First-principles data

[SCAN+rVV10] In2Ga3AlAs6 (P-4m2), Cd substituting for Ga (site 2 of 2), 1 in 6 (remark: doubtful: it includes the strain energy of another functional's geometry): ΔE_sub = 1.04 eV
[PET-OMat-S+D3(BJ) (machine-learned potential)] Cd2SnBr6 (C2/m, monoclinic), substitutional Hg impurity at the Cd site, 1/8 substitution: ΔE_sub = 1.33 eV
[DFT (LDA)] Cu2SiS3 (Cmc21, orthorhombic), substitutional Sn impurity at the Cu site, 1/12 substitution (remark: doubtful: it includes the strain energy of another functional's geometry): ΔE_sub = 2.25 eV
[DFT-PBEsol] RuAl2 (Fddd, orthorhombic), substitutional Se impurity at the Ru site, 1/8 substitution: ΔE_sub = 4.51 eV
[r2SCAN+rVV10] ZrPt2S3Se3 (P3m1, trigonal), substitutional Cl impurity at the Se site (site 2 of 3), 1/12 substitution: ΔE_sub = 0.58 eV
[TM] HfCoPdIn (F-43m), Cu substituting for Pd, 1 in 8 (remark: doubtful: it includes the strain energy of another functional's geometry): ΔE_sub = 1.01 eV
[DFT-PBEsol] CoGa2 (Fddd, orthorhombic), substitutional Ni impurity at the Co site, 1/12 substitution: ΔE_sub = -0.27 eV
[optB88-vdW] ScAgZn2 (Fm-3m), Hf substituting for Sc, 1 in 8 (remark: doubtful: it includes the strain energy of another functional's geometry): ΔE_sub = 0.68 eV
[DFT (LDA)] Pb2SnS2Se (P1, triclinic), substitutional Cl impurity at the Se site (next to 3 Pb and 3 Sn), 1/6 substitution (remark: doubtful: it includes the strain energy of another functional's geometry): ΔE_sub = -0.47 eV
[r2SCAN+SOC] CuPS (Pnma), Se substituting for P, 1 in 8 (remark: doubtful: it includes the strain energy of another functional's geometry): ΔE_sub = 1.24 eV
[SevenNet-l3i5 (machine-learned potential)] Cd5ZnS4Te2 (P3m1, trigonal), substitutional P impurity at the Te site (site 2 of 2), 1/8 substitution: ΔE_sub = 0.81 eV
[DFT-r2SCAN] Rb5CoTeO2 (P4/mmm, tetragonal), substitutional Cs impurity at the Rb site (10-fold site), 1/20 substitution: ΔE_sub = -0.01 eV
[DFT-r2SCAN] K2AcBiSe4 (P2/m, monoclinic), substitutional La impurity at the Ac site, 1/4 substitution: ΔE_sub = -0.05 eV
[r2SCAN+D3(BJ)] In5Al3N8 (Pm, monoclinic), substitutional S impurity at the N site (site 1 of 6), 1/16 substitution: ΔE_sub = 1.05 eV
[DFT-PBEsol] L12 Pt3Ag (Pm-3m), Ca substituting for Ag, 1 in 8: ΔE_sub = -1.99 eV
[PET-OMAD-S (machine-learned potential)] Hf5Ti2C7 (P-1), Na substituting for Hf (site 3 of 3), 1 in 10: ΔE_sub = 6.97 eV
[DFT-r2SCAN] BaSr2S3 (Immm, orthorhombic), substitutional F impurity at the S site (site 1 of 2), 1/15 substitution: ΔE_sub = -0.52 eV
[DFT-r2SCAN] Ag2ZnSnS3Te (P1, triclinic), substitutional Se impurity at the S site (site 2 of 2), 1/15 substitution: ΔE_sub = 0.13 eV
[DFT-HSE06] TiZrTaSe6, substitutional Cd impurity at the Ti site in a sheet, 1/4 substitution (remark: doubtful: it includes the strain energy of another functional's geometry): ΔE_sub = 2.80 eV
[DFT-PBEsol] CuAu-ordered CuInS2 (P-4m2, tetragonal), substitutional Al impurity at the In site, 1/8 substitution: ΔE_sub = -1.20 eV
[BEEF-vdW] Y2ScRh3 (P4/mmm), Mg substituting for Sc, 1 in 4: ΔE_sub = 0.77 eV
[rVV10] ZrSnS2Se2 (C2/m, monoclinic), substitutional Cl impurity at the Se site (next to 1 Sn and 2 Zr), 1/8 substitution (remark: doubtful: it relaxed to a cell whose proportions differ from the given one's by over 8%): ΔE_sub = -1.72 eV
[GAM] V2O5 (P-1, triclinic), substitutional Ca impurity at the vanadium site (5-fold site), 1/8 substitution (remark: doubtful: it includes the strain energy of another functional's geometry): ΔE_sub = 4.53 eV
[DFT-PBEsol] Y4AuCu2Zn (R-3m), Li substituting for Au, 1 in 4: ΔE_sub = 1.93 eV
[DFT (LDA)] Sc6Al2O (Fm-3m, cubic), substitutional S impurity at the O site, 1/4 substitution (remark: doubtful: it includes the strain energy of another functional's geometry): ΔE_sub = 3.64 eV
[SevenNet-0 (machine-learned potential)] SrAgCuSi2 (I-4m2, tetragonal), substitutional Zn impurity at the Ag site, 1/5 substitution: ΔE_sub = -0.29 eV
[DFT-r2SCAN] chalcopyrite CdGeAs2 (I-42d, tetragonal), substitutional Zn impurity at the Cd site, 1/10 substitution: ΔE_sub = -0.18 eV
[r2SCAN+SOC] Ba4Ge2O (P21/m, monoclinic), substitutional Sn impurity at the Ge site (site 1 of 2), 1/8 substitution (remark: doubtful: it includes the strain energy of another functional's geometry): ΔE_sub = -0.32 eV
[vdW-DF2] α-As2Te3 (C2/m, monoclinic), substitutional Lu impurity at the Te site (site 3 of 3), 1/18 substitution (remark: doubtful: it includes the strain energy of another functional's geometry): ΔE_sub = -1.45 eV
[TM] SrMgCu2Si2 (P-3m1), Sn substituting for Mg, 1 in 4 (remark: doubtful: it includes the strain energy of another functional's geometry): ΔE_sub = 1.12 eV
[DFT-PBEsol] Cu3GaAl2Se6 (C2, monoclinic), substitutional S impurity at the Se site (site 4 of 6), 1/12 substitution: ΔE_sub = -0.37 eV
[DFT-r2SCAN] Sr2CaTaO6 (P21/c, monoclinic), substitutional Y impurity at the Ca site, 1/4 substitution: ΔE_sub = -4.34 eV